Calculated properties

According to PBEsol, BaCaAl4Se4Te4 (space group C222) (remark: doubtful: the cell and its end members may not have kept one structure) has an energy of mixing from BaAl2Se2Te2 and CaAl2Se2Te2 in the Cccm structure of 1.953 meV/atom.